DFT-HSE06 run on Ca₅MnS₆ (C2/m, #12) finished: calculated bandgap energy = 3.33 eV
DFT-r2SCAN run on La₂Pt₃CuZn₄ (P4̄m2, #115) finished: calculated bandgap energy = 0.00 eV
DFT-r2SCAN run on YScO₂ (R3̄m, #166) finished: calculated bandgap energy = 0.00 eV
DFT-HSE06 run on LaY₅S₆ (C2/m, #12) finished: calculated bandgap energy = 0.00 eV